First-principles data

| crystal | system | functional | remark | reaction energy of the conversion [eV] |
|---|---|---|---|---|
| bare Cu₂O(111) surface | reaction Cu* + WCl6(g) → [1 W in Cu's place, with 5 Cl adsorbed]* + CuCl(g) at a top Cu atom (originally bonded to 1 O), lateral cell area of 1.24 nm² | r2SCAN+rVV10 | not checked against measurements; a state may be metastable; its electronic state is in doubt; the new atom lies far from the old one's site | -4.02 |